We ran r2SCAN on Al₃Ba₂BS₈ (space group Pm, no. 6) and found that its TDDFT reflectance at 58.4 nm is 9.3 %, its TDDFT reflectance at 30.4 nm is 0.31 %, its TD-DFT optical penetration depth δ_p at λ = 58.4 nm is 12.5 nm and its TD-DFT optical penetration depth δ_p at λ = 30.4 nm is 158.9 nm.

When Li2MgThS4 (space group I-42m) is calculated with r2SCAN, the TDDFT reflectance at 58.4 nm is 4.7 %, the TDDFT reflectance at 30.4 nm is 0.34 %, the TD-DFT optical penetration depth δ_p at λ = 58.4 nm is 17.6 nm and the TD-DFT optical penetration depth δ_p at λ = 30.4 nm is 102.7 nm.